Relaxed structures from a DFT study of Zn at the Σ3 (112)[1-10] symmetric tilt grain boundary in bcc W

They can include metastable forms and reference structures, such as a clean host or a free molecule. Learned potentials proposed many of the starting structures, and made any amorphous part.

A periodic cell (119 W and 1 Zn atoms), relaxed in r2SCAN with the first 18 atoms held:
120
Lattice="8.9633 0 0 4.4816 8.2333 0 0 0 26.0521" pbc="T T T"
W 4.482 0.479 0
W 8.963 0.479 0
W 4.482 3.223 0
W 8.963 3.223 0
W 4.482 5.967 0
W 8.963 5.967 0
W 2.241 2.288 1.37
W 6.722 2.288 1.37
W 6.722 5.033 1.37
W 11.204 5.033 1.37
W 6.722 7.777 1.37
W 11.204 7.777 1.37
W 2.241 2.288 24.682
W 6.722 2.288 24.682
W 6.722 5.033 24.682
W 11.204 5.033 24.682
W 6.722 7.777 24.682
W 11.204 7.777 24.682
W 4.481 1.382 2.634
W 8.964 1.382 2.635
W 4.482 4.127 2.635
W 8.962 4.127 2.634
W 4.48 6.871 2.633
W 8.963 6.871 2.633
W 2.239 0.453 3.935
W 6.722 0.455 3.932
W 2.241 3.201 3.933
W 6.721 3.197 3.933
W 6.721 5.943 3.932
W 11.203 5.942 3.935
W 4.479 2.29 5.221
W 8.963 2.29 5.222
W 4.483 5.035 5.221
W 8.96 5.035 5.221
W 4.48 7.779 5.222
W 8.962 7.779 5.221
W 2.24 1.381 6.515
W 6.721 1.378 6.521
W 2.24 4.115 6.529
W 6.721 4.123 6.519
W 6.722 6.867 6.518
W 11.203 6.865 6.516
W 4.484 0.469 7.813
W 8.96 0.468 7.813
W 4.476 3.216 7.813
W 8.969 3.217 7.812
W 4.477 5.954 7.811
W 8.967 5.955 7.811
W 2.24 2.272 9.141
W 6.722 2.305 9.096
W 6.722 5.041 9.103
W 11.203 5.059 9.109
W 6.722 7.779 9.078
W 11.203 7.782 9.102
W 4.496 1.381 10.394
W 8.948 1.38 10.395
W 4.479 4.121 10.394
W 8.965 4.121 10.393
W 4.512 6.877 10.412
W 8.931 6.878 10.412
Zn 2.241 0.469 11.634
W 6.723 0.465 11.641
W 2.241 3.241 11.662
W 6.723 3.225 11.666
W 6.722 5.934 11.663
W 11.204 5.961 11.667
W 4.47 2.259 12.998
W 8.974 2.259 13
W 4.482 5.009 13.035
W 8.961 5.009 13.034
W 4.476 7.74 13.037
W 8.969 7.74 13.037
W 2.241 0.443 14.331
W 6.723 0.438 14.381
W 2.241 3.194 14.392
W 6.723 3.177 14.388
W 6.722 5.932 14.399
W 11.204 5.934 14.397
W 4.481 6.845 15.648
W 8.963 6.845 15.649
W 4.477 1.355 15.653
W 8.969 1.354 15.654
W 4.483 4.097 15.656
W 8.963 4.097 15.656
W 2.241 2.277 16.938
W 6.723 2.278 16.944
W 6.722 7.77 16.934
W 11.204 7.774 16.947
W 6.723 5.025 16.952
W 11.205 5.029 16.953
W 4.481 0.453 18.235
W 8.964 0.453 18.235
W 4.481 3.197 18.238
W 8.965 3.196 18.238
W 4.482 5.942 18.238
W 8.963 5.942 18.237
W 2.24 1.363 19.532
W 6.722 1.365 19.532
W 2.24 4.107 19.532
W 6.722 4.109 19.533
W 6.722 6.855 19.533
W 11.204 6.855 19.535
W 4.48 2.279 20.831
W 8.962 2.278 20.831
W 4.481 5.024 20.832
W 8.962 5.024 20.832
W 4.481 7.768 20.831
W 8.962 7.768 20.831
W 2.24 0.448 22.119
W 6.721 0.447 22.121
W 2.24 3.191 22.12
W 6.722 3.191 22.119
W 6.721 5.936 22.118
W 11.203 5.936 22.119
W 4.481 1.378 23.418
W 8.963 1.378 23.418
W 4.481 4.123 23.419
W 8.962 4.123 23.419
W 4.481 6.867 23.418
W 8.963 6.867 23.418

A periodic cell (119 W and 1 Zn atoms), relaxed in r2SCAN with the first 18 atoms held:
120
Lattice="8.9633 0 0 4.4816 8.2333 0 0 0 26.0521" pbc="T T T"
W 4.482 0.479 0
W 8.963 0.479 0
W 4.482 3.223 0
W 8.963 3.223 0
W 4.482 5.967 0
W 8.963 5.967 0
W 2.241 2.288 1.37
W 6.722 2.288 1.37
W 6.722 5.033 1.37
W 11.204 5.033 1.37
W 6.722 7.777 1.37
W 11.204 7.777 1.37
W 2.241 2.288 24.682
W 6.722 2.288 24.682
W 6.722 5.033 24.682
W 11.204 5.033 24.682
W 6.722 7.777 24.682
W 11.204 7.777 24.682
W 4.482 1.379 2.634
W 8.963 1.377 2.635
W 4.482 4.121 2.634
W 8.964 4.125 2.634
W 4.482 6.866 2.635
W 8.964 6.868 2.636
W 2.241 0.449 3.933
W 6.723 0.449 3.933
W 2.241 3.194 3.931
W 6.724 3.194 3.931
W 6.72 5.939 3.931
W 11.209 5.939 3.931
W 4.482 2.28 5.221
W 8.964 2.282 5.214
W 4.482 5.025 5.222
W 8.964 5.018 5.226
W 4.483 7.769 5.223
W 8.964 7.766 5.218
W 2.245 1.368 6.512
W 6.721 1.367 6.513
W 6.728 4.115 6.512
W 11.202 4.114 6.513
W 6.728 6.852 6.513
W 11.201 6.851 6.513
W 4.484 0.443 7.81
W 8.965 0.446 7.79
W 4.484 3.199 7.809
W 8.966 3.178 7.835
W 4.484 5.937 7.814
W 8.966 5.957 7.818
W 2.264 2.288 9.085
W 6.704 2.288 9.085
W 6.728 5.027 9.094
W 11.203 5.026 9.094
W 6.696 7.79 9.115
W 11.235 7.79 9.115
W 4.484 1.347 10.39
Zn 8.966 1.367 10.392
W 4.484 4.094 10.402
W 8.965 4.125 10.384
W 4.484 6.816 10.395
W 8.965 6.84 10.396
W 2.216 3.157 11.633
W 6.753 3.155 11.633
W 2.256 0.425 11.675
W 6.712 0.425 11.675
W 6.724 5.927 11.661
W 11.207 5.927 11.66
W 4.485 2.268 13.021
W 8.966 2.273 13.025
W 4.484 4.993 13.017
W 8.965 5.01 13.024
W 4.484 7.749 13.006
W 8.965 7.749 13.025
W 2.245 0.47 14.396
W 6.723 0.471 14.395
W 2.24 3.214 14.385
W 6.728 3.215 14.386
W 6.725 5.957 14.395
W 11.206 5.956 14.394
W 8.965 1.369 15.649
W 4.484 1.374 15.65
W 4.484 4.115 15.655
W 8.965 4.116 15.656
W 4.484 6.864 15.65
W 8.966 6.861 15.66
W 6.723 5.046 16.949
W 11.208 5.046 16.949
W 2.243 2.302 16.951
W 6.725 2.302 16.95
W 6.724 7.792 16.951
W 11.207 7.792 16.951
W 4.484 0.468 18.239
W 8.965 0.467 18.239
W 4.484 3.211 18.239
W 8.966 3.21 18.238
W 4.484 5.956 18.239
W 8.965 5.955 18.241
W 2.242 1.378 19.537
W 6.724 1.379 19.537
W 6.723 4.123 19.536
W 11.206 4.123 19.536
W 6.723 6.867 19.536
W 11.205 6.867 19.535
W 4.482 2.289 20.832
W 8.963 2.29 20.832
W 4.482 5.034 20.832
W 8.964 5.034 20.833
W 4.482 7.778 20.833
W 8.963 7.778 20.833
W 2.241 0.454 22.12
W 6.723 0.455 22.12
W 2.241 3.199 22.121
W 6.722 3.199 22.121
W 6.723 5.943 22.122
W 11.204 5.943 22.121
W 4.482 1.382 23.419
W 8.963 1.383 23.419
W 4.482 4.126 23.418
W 8.963 4.126 23.419
W 4.482 6.871 23.419
W 8.963 6.871 23.419

A periodic cell (119 W and 1 Zn atoms), relaxed in r2SCAN with the first 18 atoms held:
120
Lattice="8.9633 0 0 4.4816 8.2333 0 0 0 26.0521" pbc="T T T"
W 4.482 0.479 0
W 8.963 0.479 0
W 4.482 3.223 0
W 8.963 3.223 0
W 4.482 5.967 0
W 8.963 5.967 0
W 2.241 2.288 1.37
W 6.722 2.288 1.37
W 6.722 5.033 1.37
W 11.204 5.033 1.37
W 6.722 7.777 1.37
W 11.204 7.777 1.37
W 2.241 2.288 24.682
W 6.722 2.288 24.682
W 6.722 5.033 24.682
W 11.204 5.033 24.682
W 6.722 7.777 24.682
W 11.204 7.777 24.682
W 4.482 1.378 2.633
W 8.964 1.378 2.634
W 4.482 4.123 2.633
W 8.964 4.123 2.634
W 4.482 6.867 2.633
W 8.963 6.867 2.633
W 2.241 0.448 3.93
W 6.722 0.448 3.93
W 2.241 3.193 3.932
W 6.723 3.193 3.932
W 6.722 5.939 3.931
W 11.205 5.939 3.931
W 4.482 2.281 5.22
W 8.963 2.28 5.219
W 4.482 5.024 5.219
W 8.964 5.026 5.22
W 4.482 7.77 5.221
W 8.964 7.77 5.221
W 2.243 1.37 6.518
W 6.723 1.37 6.518
W 2.242 4.114 6.514
W 6.723 4.114 6.515
W 6.721 6.856 6.516
W 11.208 6.857 6.515
W 4.483 0.452 7.81
W 8.965 0.453 7.807
W 4.484 3.198 7.816
W 8.965 3.202 7.81
W 4.483 5.942 7.815
W 8.965 5.942 7.821
W 2.245 2.285 9.093
W 6.722 2.284 9.093
W 6.728 5.032 9.098
W 11.203 5.033 9.098
W 6.724 7.776 9.102
W 11.207 7.776 9.103
W 4.483 1.353 10.398
W 8.966 1.362 10.382
W 4.484 4.096 10.398
W 8.965 4.084 10.405
W 4.484 6.84 10.396
W 8.965 6.854 10.404
W 2.223 0.454 11.675
W 6.746 0.455 11.674
W 2.244 3.191 11.662
W 6.725 3.19 11.662
W 6.73 5.929 11.655
W 11.202 5.93 11.655
W 4.484 2.246 13.024
Zn 8.965 2.188 13.026
W 4.483 5.013 13.024
W 8.965 4.996 13.025
W 4.482 7.678 13.025
W 8.966 7.748 13.024
W 2.222 0.472 14.374
W 6.747 0.472 14.375
W 2.243 3.209 14.388
W 6.724 3.209 14.389
W 6.729 5.947 14.397
W 11.201 5.946 14.398
W 8.965 4.098 15.649
W 8.966 6.866 15.647
W 4.483 1.365 15.652
W 8.965 1.375 15.668
W 4.484 4.107 15.654
W 4.484 6.852 15.655
W 6.724 7.788 16.949
W 11.207 7.787 16.948
W 2.245 2.296 16.958
W 6.722 2.296 16.958
W 6.728 5.044 16.953
W 11.204 5.043 16.953
W 4.483 0.461 18.241
W 8.965 0.462 18.244
W 4.484 3.207 18.236
W 8.965 3.21 18.241
W 4.484 5.952 18.237
W 8.965 5.952 18.231
W 2.243 1.378 19.533
W 6.723 1.377 19.533
W 6.723 4.122 19.537
W 11.205 4.122 19.537
W 6.721 6.864 19.536
W 11.207 6.864 19.536
W 4.482 2.287 20.832
W 8.963 2.286 20.832
W 4.482 5.03 20.832
W 8.963 5.032 20.831
W 4.482 7.776 20.831
W 8.963 7.777 20.831
W 2.241 0.453 22.121
W 6.722 0.452 22.121
W 2.241 3.197 22.12
W 6.722 3.197 22.12
W 6.722 5.943 22.121
W 11.205 5.943 22.12
W 4.482 1.381 23.419
W 8.963 1.381 23.418
W 4.482 4.125 23.419
W 8.963 4.127 23.418
W 4.481 6.87 23.418
W 8.963 6.87 23.419

A slab (120 W and 1 Zn atoms), relaxed in r2SCAN with the first 18 atoms held:
121
Lattice="8.9633 0 0 4.4816 8.2333 0 0 0 37.33" pbc="T T F"
W 2.239 2.252 17.942
W 6.721 2.252 17.942
W 6.721 4.997 17.942
W 11.203 4.997 17.942
W 6.721 7.741 17.942
W 11.203 7.741 17.942
W 4.48 0.487 19.323
W 8.961 0.487 19.323
W 4.48 3.231 19.323
W 8.962 3.231 19.323
W 4.48 5.976 19.323
W 8.962 5.976 19.323
W 2.239 2.33 20.679
W 6.721 2.33 20.679
W 6.721 5.074 20.679
W 11.203 5.074 20.679
W 6.721 7.819 20.679
W 11.203 7.819 20.679
W 4.489 2.187 6.504
W 8.971 2.187 6.504
W 4.489 4.932 6.504
W 8.971 4.932 6.504
W 4.489 7.676 6.504
W 8.971 7.676 6.504
W 2.247 0.42 7.601
W 6.729 0.42 7.601
W 2.247 3.164 7.601
W 6.729 3.164 7.601
W 6.729 5.908 7.601
W 11.21 5.908 7.601
W 4.487 1.376 8.912
W 8.969 1.376 8.912
W 4.487 4.12 8.912
W 8.969 4.12 8.912
W 4.487 6.865 8.912
W 8.969 6.865 8.912
W 2.244 2.276 10.196
W 6.726 2.276 10.196
W 6.726 5.02 10.196
W 11.208 5.02 10.196
W 6.726 7.764 10.196
W 11.208 7.764 10.196
W 4.485 0.435 11.521
W 8.966 0.435 11.521
W 4.485 3.179 11.521
W 8.966 3.179 11.521
W 4.485 5.924 11.521
W 8.966 5.924 11.521
W 2.243 1.34 12.796
W 6.724 1.34 12.796
W 2.243 4.085 12.796
W 6.724 4.085 12.796
W 6.724 6.829 12.796
W 11.206 6.829 12.796
W 4.482 2.264 14.095
W 8.964 2.265 14.096
W 4.482 5.009 14.095
W 8.964 5.009 14.096
W 4.482 7.753 14.095
W 8.964 7.753 14.095
W 2.241 0.426 15.376
W 6.723 0.426 15.376
W 2.241 3.17 15.376
W 6.723 3.17 15.376
W 6.723 5.914 15.376
W 11.204 5.914 15.376
W 4.481 1.354 16.685
W 8.963 1.354 16.684
W 4.481 4.098 16.684
W 8.963 4.098 16.685
W 4.481 6.843 16.684
W 8.963 6.843 16.685
W 4.481 1.415 21.954
W 8.962 1.415 21.954
W 4.481 4.159 21.955
W 8.962 4.159 21.955
W 4.481 6.903 21.953
W 8.962 6.905 21.954
W 2.239 0.493 23.25
W 2.239 3.239 23.249
W 6.721 3.239 23.249
W 6.721 5.982 23.247
W 11.202 5.983 23.247
W 6.721 0.494 23.25
W 4.48 2.315 24.536
W 8.962 2.317 24.538
W 4.48 5.059 24.537
W 8.962 5.063 24.537
W 4.48 7.804 24.532
W 8.961 7.805 24.539
W 2.24 1.413 25.816
W 6.721 1.413 25.816
W 6.723 4.156 25.817
W 11.202 4.156 25.816
W 6.724 6.901 25.82
W 11.2 6.901 25.82
W 4.481 0.504 27.145
W 8.963 0.496 27.123
W 4.481 3.246 27.141
W 8.963 3.256 27.131
W 4.481 5.991 27.134
W 8.962 5.991 27.146
W 2.242 2.352 28.422
W 6.72 2.352 28.421
W 6.725 5.096 28.424
W 11.201 5.097 28.423
W 6.732 7.832 28.415
W 11.192 7.833 28.415
W 8.962 1.359 29.667
W 4.483 4.141 29.735
W 4.481 6.865 29.718
W 8.962 6.896 29.746
W 4.481 1.389 29.759
W 8.963 4.146 29.768
W 2.252 3.171 30.849
W 6.712 3.169 30.85
W 6.707 5.92 30.835
W 11.22 5.92 30.834
W 6.769 0.448 30.853
W 2.195 0.45 30.853
Zn 8.967 2.269 32.094

A slab (119 W and 1 Zn atoms), relaxed in r2SCAN with the first 18 atoms held:
120
Lattice="8.9633 0 0 4.4816 8.2333 0 0 0 37.33" pbc="T T F"
W 2.239 2.252 17.942
W 6.721 2.252 17.942
W 6.721 4.997 17.942
W 11.203 4.997 17.942
W 6.721 7.741 17.942
W 11.203 7.741 17.942
W 4.48 0.487 19.323
W 8.961 0.487 19.323
W 4.48 3.231 19.323
W 8.962 3.231 19.323
W 4.48 5.976 19.323
W 8.962 5.976 19.323
W 2.239 2.33 20.679
W 6.721 2.33 20.679
W 6.721 5.074 20.679
W 11.203 5.074 20.679
W 6.721 7.819 20.679
W 11.203 7.819 20.679
W 4.489 2.188 6.504
W 8.971 2.187 6.504
W 4.49 4.932 6.504
W 8.971 4.932 6.504
W 4.49 7.676 6.504
W 8.971 7.676 6.504
W 2.247 0.419 7.602
W 6.729 0.42 7.602
W 2.247 3.164 7.602
W 6.729 3.164 7.601
W 6.729 5.908 7.601
W 11.211 5.909 7.602
W 4.487 1.376 8.912
W 8.969 1.376 8.912
W 4.487 4.12 8.912
W 8.969 4.12 8.912
W 4.487 6.865 8.913
W 8.969 6.865 8.913
W 2.245 2.276 10.196
W 6.726 2.276 10.196
W 6.726 5.02 10.196
W 11.208 5.02 10.196
W 6.726 7.764 10.196
W 11.208 7.764 10.196
W 4.485 0.435 11.521
W 8.967 0.435 11.521
W 4.485 3.179 11.521
W 8.966 3.179 11.521
W 4.485 5.924 11.521
W 8.966 5.924 11.521
W 2.243 1.34 12.796
W 6.724 1.34 12.796
W 2.243 4.085 12.796
W 6.725 4.085 12.796
W 6.724 6.829 12.796
W 11.206 6.829 12.796
W 4.483 2.265 14.096
W 8.964 2.264 14.096
W 4.483 5.009 14.096
W 8.964 5.009 14.096
W 4.483 7.753 14.096
W 8.964 7.753 14.095
W 2.241 0.425 15.376
W 6.723 0.426 15.376
W 2.241 3.17 15.376
W 6.723 3.17 15.376
W 6.723 5.914 15.376
W 11.204 5.914 15.376
W 4.481 1.354 16.684
W 8.963 1.354 16.685
W 4.481 4.098 16.684
W 8.963 4.098 16.684
W 4.481 6.843 16.684
W 8.963 6.843 16.684
W 4.481 1.416 21.953
W 8.963 1.415 21.954
W 4.481 4.161 21.954
W 8.962 4.162 21.954
W 4.48 6.904 21.953
W 8.964 6.905 21.952
W 6.722 0.495 23.248
W 2.24 3.242 23.248
W 6.721 3.237 23.248
W 6.722 5.984 23.245
W 2.239 0.49 23.252
W 11.203 5.984 23.251
W 4.479 2.318 24.533
W 8.964 2.318 24.533
W 4.486 5.064 24.535
W 8.959 5.064 24.535
W 4.482 7.806 24.538
W 8.962 7.807 24.537
W 2.241 1.415 25.808
W 6.723 1.403 25.817
W 6.722 4.153 25.814
W 11.204 4.151 25.822
W 6.723 6.9 25.833
W 11.204 6.898 25.814
W 4.477 0.508 27.135
W 8.968 0.508 27.135
W 4.476 3.252 27.134
W 8.97 3.252 27.133
W 4.477 5.995 27.136
W 8.969 5.995 27.136
W 2.242 2.325 28.437
W 6.724 2.337 28.407
W 6.724 5.075 28.422
W 11.204 5.114 28.43
W 6.724 7.829 28.377
W 11.205 7.835 28.427
W 4.497 1.431 29.739
W 8.954 1.43 29.739
W 4.465 4.14 29.721
W 8.983 4.141 29.722
W 4.528 6.905 29.735
W 8.918 6.906 29.737
W 6.726 0.406 30.833
W 6.725 3.113 30.82
W 2.244 3.182 30.809
W 6.723 5.803 30.801
W 11.206 5.951 30.817
Zn 2.244 0.405 30.912
